hexagonal N4 Na6 W1 [P6_3mc, No. 186] | DFT-r2SCAN | W 5d orbital occupancy per atom: 3.7 | occupied W 5d band centre relative to the VBM: -3.06 eV | N 2p orbital occupancy per atom: 4.4 | occupied N 2p band centre relative to the VBM: -1.53 eV
monoclinic C2H5NaO6P2Zn [P2_1/c, No. 14] | r2SCAN+rVV10 | Zn 3d orbital occupancy per atom: 9.9 | occupied Zn 3d band centre relative to the VBM: -3.82 eV | H 1s orbital occupancy per atom: 0.6 | occupied H 1s band centre relative to the VBM: -4.75 eV | C 2p orbital occupancy per atom: 3.4 | occupied C 2p band centre relative to the VBM: -3.77 eV
monoclinic C2H6KNO4S2 [P2_1/c, No. 14] | r2SCAN+rVV10 | N 2p orbital occupancy per atom: 4.1 | occupied N 2p band centre relative to the VBM: -2.48 eV | H 1s orbital occupancy per atom: 0.6 | occupied H 1s band centre relative to the VBM: -4.96 eV | S 3p orbital occupancy per atom: 1.5 | occupied S 3p band centre relative to the VBM: -6.30 eV
cubic Ag1 Au2 La1 [Fm-3m, No. 225] | DFT-r2SCAN | La 5d orbital occupancy per atom: 2.4 | mean energy of the filled lanthanum 5d states measured from the Fermi level: -3.10 eV | La 4f orbital occupancy per atom: 0.2 | mean energy of the filled lanthanum 4f states measured from the Fermi level: -3.02 eV | Ag 4d orbital occupancy per atom: 9.8 | mean energy of the filled silver 4d states measured from the Fermi level: -4.61 eV
trigonal F6 Na1 Rb1 Tc1 [P-31c, No. 163] | DFT-r2SCAN | Rb 4p orbital occupancy per atom: 6.0 | occupied Rb 4p band centre relative to the VBM: -8.79 eV | Tc 4d orbital occupancy per atom: 4.5 | occupied Tc 4d band centre relative to the VBM: -3.21 eV | F 2p orbital occupancy per atom: 5.6 | occupied F 2p band centre relative to the VBM: -3.95 eV
BiScO3 [C2/m] | DFT-r2SCAN | Bi 6s orbital occupancy per atom: 1.7 | occupied Bi 6s band centre relative to the VBM: -8.40 eV | Bi 6p orbital occupancy per atom: 1.4 | occupied Bi 6p band centre relative to the VBM: -3.74 eV | Sc 3d orbital occupancy per atom: 1.2 | occupied Sc 3d band centre relative to the VBM: -3.09 eV
monoclinic Cl6 Eu5 O4 Si1 [C2/c, No. 15] | DFT-r2SCAN | Eu 5d orbital occupancy per atom: 0.8 | occupied Eu 5d band centre relative to the VBM: -6.17 eV | Eu 4f orbital occupancy per atom: 7.0 | occupied Eu 4f band centre relative to the VBM: -0.24 eV | Si 3p orbital occupancy per atom: 0.9 | occupied Si 3p band centre relative to the VBM: -7.49 eV
Zr2TiS4 [C2/m] | DFT-r2SCAN | Zr 4d orbital occupancy per atom: 3.0 | Ti 3d orbital occupancy per atom: 2.8 | mean energy of the filled titanium 3d states measured from the Fermi level: -2.35 eV | S 3p orbital occupancy per atom: 4.6 | mean energy of the filled sulfur 3p states measured from the Fermi level: -4.58 eV
orthorhombic B4 Hf1 Sc1 [Immm, No. 71] | DFT-r2SCAN | Sc 3d orbital occupancy per atom: 1.9 | mean energy of the filled scandium 3d states measured from the Fermi level: -2.68 eV | Hf 5d orbital occupancy per atom: 2.9 | mean energy of the filled hafnium 5d states measured from the Fermi level: -3.31 eV | B 2p orbital occupancy per atom: 2.5 | mean energy of the filled boron 2p states measured from the Fermi level: -4.04 eV
LaNiAgP2 [P4/nmm] | DFT-r2SCAN | La 5d orbital occupancy per atom: 2.2 | La 4f orbital occupancy per atom: 0.2 | mean energy of the filled lanthanum 4f states measured from the Fermi level: -2.17 eV | Ni 3d orbital occupancy per atom: 8.8 | mean energy of the filled nickel 3d states measured from the Fermi level: -2.69 eV | Ag 4d orbital occupancy per atom: 9.8
monoclinic Ga2 Ge1 La2 [C2/m, No. 12] | DFT-r2SCAN | La 5d orbital occupancy per atom: 2.1 | mean energy of the filled lanthanum 5d states measured from the Fermi level: -1.83 eV | La 4f orbital occupancy per atom: 0.1 | mean energy of the filled lanthanum 4f states measured from the Fermi level: -1.50 eV | Ga 4s orbital occupancy per atom: 1.1 | mean energy of the filled gallium 4s states measured from the Fermi level: -6.27 eV
monoclinic Bi2 K1 Rb2 [C2/c, No. 15] | r2SCAN+rVV10 | Rb 4p orbital occupancy per atom: 6.0 | mean energy of the filled rubidium 4p states measured from the Fermi level: -12.24 eV | K 3p orbital occupancy per atom: 6.0 | mean energy of the filled potassium 3p states measured from the Fermi level: -15.24 eV | Bi 6s orbital occupancy per atom: 1.8 | mean energy of the filled bismuth 6s states measured from the Fermi level: -10.04 eV